Simulation summary

Formula	Symmetry	Case	expt.	Theory	Result
monoclinic sodium iron phosphate	#14	-	-	r2SCAN+U	formation energy from the elements -2.27 eV per atom
cubic TiPtGe	#216	temperature: 300	-	Boltzmann equation in PET-MAD, on a structure that the potential relaxed and DFT didn't	κC/(κP + κC) at 300 K (phonon BTE, ML potential) 0.59 %; proportion of heat-carrying phonon scattering due to 4-phonon interactions at 300 K (Peierls-Boltzmann equation, machine-learning force field) 4.5 %; MFP below which phonons contribute 50% of κ_lat at 300 K (ML potential, BTE) 272.7 nm; lattice contribution to the a-axis thermal conductivity at 300 K (MLFF + BTE) 26.83 W/(m K); lattice thermal conductivity κb at 300 K from BTE calculations with an ML potential 26.83 W/(m K); κL,c(300 K) from MLIP + phonon BTE 26.83 W/(m K)
rhombohedral Mg2Pt3O8	#160	-	-	r2SCAN meta-GGA	magnetic moment 0.00 Bohr magnetons per atom
DyCu2Si2	P4/nmm	-	-	r2SCAN meta-GGA	formation energy from the elements -0.57 eV per atom
tetragonal Ba4Fe4O11	#139	-	-	r2SCAN meta-GGA	magnetic moment 0.00 Bohr magnetons per atom
tetragonal Cu2AlBSe4	#82	(101) face	-	r2SCAN meta-GGA	surface energy per unit area 0.38 J/m2
trigonal Ga2GeSe	#164	-	-	HSE06 hybrid DFT	ρ_calc 4.83 g/cm3; E_compound − E_competing phases 132 meV atom⁻¹
triclinic ordered TiGe0.25Si1.75	#2	-	-	r2SCAN meta-GGA	magnetic moment 0.00 Bohr magnetons per atom
cubic ScCuSn	#216	-	-	r2SCAN meta-GGA	ρ_calc 6.34 g/cm3; E_compound − E_competing phases -134 meV atom⁻¹; E_coh 4.33 eV per atom; DOS at the Fermi level 0.14 per eV per atom
sulvanite-type copper tantalum telluride	-	temperature: 900, bands: hse06, carriers: electrons, doping: 19	-	phonons at Γ and the response to a field (r2SCAN)	zero-frequency dielectric constant ε(0) given to AMSET 8.8; effective polar phonon frequency in energy units 17 meV
rhombohedral Hf2ZrN2	#160	-	-	r2SCAN meta-GGA	average volume per atom 14.1 Å^3/atom
cubic LuScAl6	#225	spin-orbit: if heavy	-	the Boltzmann equation for a metal (r2SCAN, scaled by Ziman's formula, with PBEsol's spin-orbit correction)	Ziman resistivity ρe-ph at T = 77 K (r²SCAN plus SOC correction, if any) 0.60 μΩ·cm
monoclinic BaMnFeF7	#14	-	-	r2SCAN+U	MFP above which phonons contribute half of κL at 300 K from the Boltzmann transport equation with r²SCAN+U 6.6 nm; four-phonon contribution to the total scattering rate of heat-carrying phonons at 300 K (BTE, r2SCAN+U) 14.4 %
orthorhombic ZnIn5Sn2O12	#24	-	-	r2SCAN, for the best-conducting or the mean polarisation	photon energy at which the interband ε2 reaches 1 for the best-conducting or the mean polarization 4.46 eV; lowest plasmon energy (best-conducting or mean polarization) 1.46 eV
trigonal ordered Ge0.75Si0.25	#156	-	-	HSE06 hybrid DFT	calculated E_gap 0.66 eV
hexagonal Y2CF2	#186	-	-	r2SCAN meta-GGA	bulk modulus 106 GPa
CdSb-type zinc monoantimonide	-	-	band gap = 0.56 eV (orthorhombic, 0 K)	HSE06 hybrid DFT	calculated E_gap 0.62 eV
triclinic Ca4HfN4	#2	-	-	r2SCAN meta-GGA	electron effective mass for density of states calculations 0.44 m0; hole DOS mass 3.11 m0; smallest splitting between the lowest and next conduction bands near the conduction band minimum 0.74 eV; effective electron mass mn* in the direction of lowest mass 0.38 m0; heaviest principal electron mass 0.58 m0; energy separation between the CBM and the opposite-spin conduction band edge 0.00 eV
hexagonal gallium nitride	#185	-	GaN (wurtzite, P63mc): refractive index = 2.5	HSE06, on the structure from r2SCAN, of the electrons alone, at long wavelengths	birefringence at the HSE06 level 0.167; n (HSE06) 2.016
tetragonal YB2C2	#127	spin-orbit: if heavy	-	r2SCAN meta-GGA	r2SCAN electron-phonon resistivity at 300 K in the lowest-resistivity direction, including any SOC correction 16.71 μΩ·cm; resistivity along the most resistive direction divided by that along the least resistive (r²SCAN, any spin-orbit correction included) 1.03; Ziman resistivity ρe-ph at T = 77 K (r²SCAN plus SOC correction, if any) 1.11 μΩ·cm; r2SCAN phonon-limited temperature coefficient of resistivity α at 300 K with any correction for spin-orbit coupling 0.481 % per K; r2SCAN Drude scattering time τ of electrons at 300 K, including any SOC correction 10.6 fs; r2SCAN plasma energy including any spin-orbit correction 5.22 eV
orthorhombic La2BiO2	#64	temperature: 300, bands: hse06, doping: 20	-	Boltzmann transport in two models of scattering (r2SCAN's bands fitted to HSE06's, with spin-orbit coupling)	two-signed Seebeck coefficient at 300 K -268 μV K⁻¹
orthorhombic Cs4Ta2S11	#29	-	-	HSE06 hybrid DFT	calculated Eg (direct) 2.66 eV
monoclinic zinc molybdate	#12	-	-	r2SCAN with the gap of HSE06, with independent particles	largest principal refractive index at 450 nm 2.34
rhombohedral AuAlO2	#166	-	-	r2SCAN+rVV10	magnetic moment 0.00 Bohr magnetons per atom
triclinic MgW3O8	#2	-	-	HSE06 hybrid DFT	calculated E_gap 0.00 eV
rhombohedral YScO2	#166	-	-	r2SCAN meta-GGA	formation energy from the elements -3.16 eV per atom
orthorhombic Hf2ZrO3N2	#63	-	-	r2SCAN meta-GGA	shear modulus G 80 GPa; Young's modulus 211 GPa
CaNi5O10	C2/m	(151) surface	-	r2SCAN meta-GGA	surface energy per unit area 0.86 J/m2
Si13As9	P2/m	-	-	r2SCAN meta-GGA	shear modulus G 20 GPa; Young's modulus 47 GPa
hexagonal KTa3Te3	#176	-	-	r2SCAN+rVV10	magnetic moment 0.00 Bohr magnetons per atom
orthorhombic Hf3Be2Ge2	#71	spin-orbit: if heavy	-	the bands' velocities (r2SCAN, with PBEsol's spin-orbit correction)	ħω_p (r²SCAN) 3.85 eV
rhombohedral MgSi(BO3)2	#148	-	-	HSE06+D3	formation energy from the elements -2.73 eV per atom